First-principles data

- LiTlZrF6 (P312): HSE06 lowest optical-branch frequency at the BZ center (negative for an imaginary mode) 43.80 1/cm
- wolframite-type magnesium wolframate, +2% biaxial strain in the (001) plane, other dimensions held: HSE06 lowest optical-branch frequency at the BZ center (negative for an imaginary mode) 85.61 1/cm
- ScAuPtZn (F-43m): PET-OMat-S (machine-learned potential) lowest optical-branch frequency at the BZ center (negative for an imaginary mode) 63.34 1/cm
- BaLaTe2 (R-3m), +2% biaxial strain in the (0001) plane, other dimensions held: SevenNet-0 (machine-learned potential) lowest optical-branch frequency at the BZ center (negative for an imaginary mode) 50.74 1/cm
- NiAuIn2 (R3m): PET-OMat-S (machine-learned potential) lowest optical-branch frequency at the BZ center (negative for an imaginary mode) 44.73 1/cm
- Na3ClBr2 (P-3m1): HSE06 lowest optical-branch frequency at the BZ center (negative for an imaginary mode) 59.00 1/cm
- KLaS2 (R-3m), -3% uniaxial strain along [1-100]: SOGGA lowest optical-branch frequency at the BZ center (negative for an imaginary mode) 96.57 1/cm
- Si5CGe4 (R3m), -3% uniaxial strain along [0001]: r2SCAN lowest optical-branch frequency at the BZ center (negative for an imaginary mode) 63.87 1/cm
- TiRuAl6 (P4/mmm): PET-OMAD-S (machine-learned potential) lowest optical-branch frequency at the BZ center (negative for an imaginary mode) -76.87 1/cm
- high-cristobalite aluminum orthophosphate: PBEsol lowest optical-branch frequency at the BZ center (negative for an imaginary mode) -77.94 1/cm
- Ta3AuZn2 (P4/mmm), on the lattice of Ta3CuZn2: r2SCAN lowest optical-branch frequency at the BZ center (negative for an imaginary mode) 80.39 1/cm
- Au2ZnGeTe4 (I-42m): rev-vdW-DF2 lowest optical-branch frequency at the BZ center (negative for an imaginary mode) -38.39 1/cm